DFT results

Calculations on the trigonal zinc hafnium nitride ZnHfN2(11-20) surface in P3m1 (9.7 Å thin film) with r2SCAN yield a valence band maximum below the vacuum level of 4.50 eV.

Calculations on a Zn substitutional on Al in orthorhombic Pt-Al compound Pt2Al in Pnma (on 1 of 8 sublattice sites) with r²SCAN+rVV10 (remark: doubtful: it includes the strain energy of another functional's geometry) yield a substitutional energy of 1.29 eV.